Task: estimate the DFT-PBEsol result for the BaBi2Zn2(100) surface in I4/mmm, No. 139 (10.0 Å thin film).
Answer: density of states within about 0.2 eV of the Fermi energy 0.231 states/eV per atom

Task: estimate the DFT-r2SCAN result for the CrHfP(10-10) surface in P-62m, No. 189 (11.4 Å thin film).
Answer: density of states within about 0.2 eV of the Fermi energy 0.421 states/eV per atom, DOS spin polarization near EF -47.11 % and largest local spin magnetic moment μ_spin 2.853 μB

Q: What does r2SCAN+rVV10 give for HfN2Zr in C2/m, No. 12?
A: The density of states within about 0.2 eV of the Fermi energy is 0.241 states/eV per atom.

Q: What does BEEF-vdW give for the AlCoTi(100) surface in I4mm, No. 107 (5.6 Å thin film)?
A: The density of states within about 0.2 eV of the Fermi energy is 1.013 states/eV per atom, the DOS spin polarization near EF is -3.55 % and the largest local spin magnetic moment μ_spin is 1.054 μB.

Q: What does HISS give for S3Sr2Y in P-3m1, No. 164?
A: The density of states within about 0.2 eV of the Fermi energy is 0.218 states/eV per atom.

Q: What does mTASK give for the Al6Ni(10-11) surface in R-3, No. 148 (13.8 Å thin film)?
A: The density of states within about 0.2 eV of the Fermi energy is 0.323 states/eV per atom.

Task: estimate the r2SCAN+D3(BJ) result for Se4VZr in P2/m, No. 10.
Answer: density of states within about 0.2 eV of the Fermi energy 0.356 states/eV per atom, DOS spin polarization near EF 64.75 %, Voigt–Reuss–Hill shear modulus 22.81 GPa, E_VRH 56.58 GPa, largest local spin magnetic moment μ_spin 1.454 μB and polycrystalline Poisson's ratio ν (Hill average) 0.240

Q: What does DFT-HSE06 give for the LaSc5Zn4(110) surface in P4/mmm, No. 123 (7.0 Å thin film)?
A: The density of states within about 0.2 eV of the Fermi energy is 0.880 states/eV per atom.

Q: What does DFT-HSE06 give for the hcp aluminium(10-11) surface (6.5 Å thin film)?
A: The density of states within about 0.2 eV of the Fermi energy is 0.341 states/eV per atom.

Q: What does DFT-PBEsol give for the CuLa3(100) surface in Pnma, No. 62 (3.5 Å thin film)?
A: The density of states within about 0.2 eV of the Fermi energy is 2.203 states/eV per atom.

Q: What does DFT-PBEsol give for a slab model of the (110) surface of Al4Mn (~9 Å slab cut parallel to {210} of the cubic parent structure, with In occupying the outermost Al sites)?
A: The density of states within about 0.2 eV of the Fermi energy is 0.598 states/eV per atom, the DOS spin polarization near EF is -7.83 % and the largest local spin magnetic moment μ_spin is 1.688 μB.

Task: estimate the DFT-PBEsol result for the Cd2Th(10-11) surface in P6/mmm, No. 191 (15.9 Å thin film) (remark: doubtful).
Answer: density of states within about 0.2 eV of the Fermi energy 0.701 states/eV per atom

Task: estimate the DFT-HSE06 result for the Ni2Si2TiW(010) surface in P2_1/m, No. 11 (5.4 Å thin film).
Answer: density of states within about 0.2 eV of the Fermi energy 0.346 states/eV per atom

Q: What does DFT-HSE06 give for the AsHf2P(11-20) surface in R3m, No. 160 (7.3 Å thin film)?
A: The density of states within about 0.2 eV of the Fermi energy is 0.329 states/eV per atom.

Task: estimate the DFT-PBEsol result for the IrLa2Mg4Rh(010) surface in Amm2, No. 38 (6.2 Å thin film).
Answer: density of states within about 0.2 eV of the Fermi energy 0.668 states/eV per atom

Q: What does DFT (LDA) give for the As2GaIn2Sb(10-10) surface in P-3m1, No. 164 (13.6 Å thin film)?
A: The density of states within about 0.2 eV of the Fermi energy is 0.542 states/eV per atom.